Formula	System	Method	Remark	Ti 2p3/2 core-level binding energy relative to E_F (calibrated against one experimental peak) [eV]
clean C54-TiSi2(001)	surface Ti atom (bonded to 8 Si, and to Cl of the adsorbate; 0.1 Å above the adsorbate-free surface's top heavy atom; one of 2 alike) beside reacted SiH2Cl2 (split into SiH2 (on Si and Ti) and 2 × Cl (on Ti)), at a coverage of 0.64/nm²	PBEsol ΔSCF on r2SCAN+rVV10 geometries	its lab check passed, but had no case like this; the thin slab distorts; the surface is metastable, as it has a lower form; its calibration, in a metal, may not carry over; other products may be lower	454.17